Calculated properties

PET-OMat-S (machine-learned potential) gives Ni2GeSi (P21, no. 4) (under biaxial strain of +2% in the (001) plane) a ΔE vs. the undeformed cell of 3.540 meV atom⁻¹ and a mean in-plane normal stress in the tension-positive convention of 2.445 GPa.